Simulation summary

MgCdSn2P4 (I-4); MN15-L; calculated lowest direct bandgap 1.811 eV
lanthanum niobium sulfide (LaNbS₄) (I4₁/a); DFT (PBEsol); calculated lowest direct bandgap 1.226 eV
ordered Mg₀.₅Zn₀.₅Se (P3m1); MVS; calculated lowest direct bandgap 3.083 eV
Hg₅MgSe₄Te₂ (P3m1), +2% biaxial strain in the (0001) plane; LC-ωPBE; calculated lowest direct bandgap 4.191 eV; total energy per atom referenced to zero strain 7.347 meV atom⁻¹; mean biaxial stress (tension positive) 1.992 GPa
KCuF2 (I-42d); hybrid DFT (HSE06); calculated lowest direct bandgap 2.010 eV
ordered Sn₀.₄Ge₀.₆S₀.₄Se₀.₆ (R3m), -2.25% uniaxial strain along [0001]; HSEsol; calculated lowest direct bandgap 0.402 eV
Sc2TlO4F (C2/m); B3PW91; calculated lowest direct bandgap 3.676 eV
barium lutetium oxide (Ba₂Lu₂O₅) (P4/mmm), at 4 GPa; hybrid DFT (HSE06); calculated lowest direct bandgap 3.510 eV
rubidium yttrium oxide (RbYO₂) (P6₃/mmc); DFT-LDA; calculated lowest direct bandgap 3.712 eV
B3As2Sb (I-4m2), +2% biaxial strain in the (001) plane; GW (G0W0 from PBEsol); calculated lowest direct bandgap 1.164 eV
mercury fluoride (HgF) (I4/mmm); r²SCAN+rVV10; calculated lowest direct bandgap 2.875 eV
Bi2ScAlO6 (R-3); hybrid DFT (HSE06); calculated lowest direct bandgap 3.835 eV
AlBGaP₃ (P3m1), +1.5% biaxial strain in the (0001) plane; rSCAN; calculated lowest direct bandgap 1.184 eV
SrHN (Pnma); r²SCAN+D3(BJ); calculated lowest direct bandgap 2.375 eV
Pt4S3Se3Te2 (P3m1), on the lattice of Hf4S3Se3Te2; r²SCAN+rVV10 (remark: doubtful: the gap is so narrow that the bands may be crossed or inverted); calculated lowest direct bandgap 0.900 eV
Cd2Mg3S3Se2 (R3m); hybrid DFT (HSE06); calculated lowest direct bandgap 2.468 eV
FKO₂Se (P2₁/m), +1.6% uniaxial strain along [100]; MN15; calculated lowest direct bandgap 7.208 eV
NaICl (P1); HISS; calculated lowest direct bandgap 3.502 eV; orientationally averaged effective hole mass (harmonic average) 0.933 m_0; GH 3.39 GPa; E_VRH 9.09 GPa; Voigt-Reuss-Hill Poisson ratio ν_VRH 0.341; longitudinal acoustic velocity (polycrystalline average) 2.136 km s⁻¹
BrCsO₆Pd (P312); DD-RSH-CAM; calculated lowest direct bandgap 5.017 eV
strontium magnesium selenide (SrMgSe₂) (R3̄m), +1.5% biaxial strain in the (0001) plane, other dimensions held; PBEsol0; calculated lowest direct bandgap 3.525 eV
potassium silver antimonide (K₃Ag₃Sb₂) (R3̄m); DFT (r2SCAN); calculated lowest direct bandgap 1.458 eV
Ga₂SSe₂ (Imm2), +2% biaxial strain in the (001) plane; r²SCAN+D3(BJ); calculated lowest direct bandgap 1.799 eV
Al₃N₂P (I4̄m2); HISS; calculated lowest direct bandgap 2.013 eV
spinel CdAl2O4 (Fd-3m), +3% shear strain between [110] and [001]; hybrid DFT (HSE06); calculated lowest direct bandgap 4.342 eV